crystal & theory & remark & ΔE$_r$ (each adsorbed species calculated separately) [eV] \\
\hline
surface reaction C$_2$H$_5$(ads) + O(ads) → CH$_3$CH(ads) + OH(ads) on Ru(0001) & optB88-vdW//rev-vdW-DF2 & not checked against measurements & 0.31 \\